Calculated properties

rev-vdW-DF2 predicts that SbNSe (P21/c) (+1% biaxial strain in the (001) plane) has a volume of 31.4 Å³ per atom.
PET-OMat-S+D3(BJ) (machine-learned potential) gives wurtzite-derived Mg$_2$SbN$_3$ (Cmc2$_1$, orthorhombic) a volume of 13.5 Å³ per atom.
MACE-MPA-0 (machine-learned potential) predicts that CaFeOTe (Cmcm, orthorhombic) has a volume of 21.0 Å³ per atom.
PBEsol gives InBAs$_2$ (Cm, monoclinic) a volume of 20.4 Å³ per atom.